At the PET-MAD-S 1.6 (machine-learned potential) level, AlScMgO4 [Imma] shows an energy of mixing from MgAl2O4 and MgSc2O4 in the Fd-3m structure of 52.06 meV/atom.